Calculated properties

triclinic C16H12N2O4S (P-1, #2)
functional: r²SCAN with spin–orbit coupling
energy separation of the spin-split valence bands: 0.00 meV
α (VB spin splitting): 0.00 eV Å
CB spin splitting: 0.00 meV
linear spin-splitting coefficient of the conduction band: 0.00 eV Å

triclinic C8H12O5 (P-1, #2)
functional: r²SCAN with spin–orbit coupling
energy separation of the spin-split valence bands: 0.00 meV
α (VB spin splitting): 0.00 eV Å
CB spin splitting: 0.00 meV
linear spin-splitting coefficient of the conduction band: 0.00 eV Å

monoclinic TeSe2 (P2_1/c, #14)
functional: r²SCAN with spin–orbit coupling
energy separation of the spin-split valence bands: 0.00 meV
α (VB spin splitting): 0.00 eV Å
CB spin splitting: 0.00 meV
linear spin-splitting coefficient of the conduction band: 0.00 eV Å

monoclinic VCaCsS4 (P2_1/m, #11)
functional: r²SCAN with spin–orbit coupling
energy separation of the spin-split valence bands: 0.00 meV
α (VB spin splitting): 0.00 eV Å
CB spin splitting: 0.00 meV
linear spin-splitting coefficient of the conduction band: 0.00 eV Å

triclinic C2H4LiNaO5 (P-1, #2)
functional: r²SCAN with spin–orbit coupling
energy separation of the spin-split valence bands: 0.00 meV
α (VB spin splitting): 0.00 eV Å
CB spin splitting: 0.00 meV
linear spin-splitting coefficient of the conduction band: 0.00 eV Å

monoclinic BaAsSe2 (C2, #5)
functional: r²SCAN with spin–orbit coupling
energy separation of the spin-split valence bands: 9 meV
α (VB spin splitting): 0.14 eV Å
CB spin splitting: 0.00 meV
linear spin-splitting coefficient of the conduction band: 0.11 eV Å

pseudowollastonite (CaSiO3) (C2/c, #15)
functional: r²SCAN with spin–orbit coupling
energy separation of the spin-split valence bands: 0.00 meV
α (VB spin splitting): 0.00 eV Å
CB spin splitting: 0.00 meV
linear spin-splitting coefficient of the conduction band: 0.00 eV Å

monoclinic NaTeO2Cl (P2_1/m, #11)
functional: r²SCAN with spin–orbit coupling
energy separation of the spin-split valence bands: 0.00 meV
α (VB spin splitting): 0.00 eV Å
CB spin splitting: 0.00 meV
linear spin-splitting coefficient of the conduction band: 0.00 eV Å